Computed values

Compound	System	Theory	Calculated smallest direct gap [eV]
H2CdO2	ultrathin sheet, +1% biaxial strain in its plane	HSE06@PBE	3.881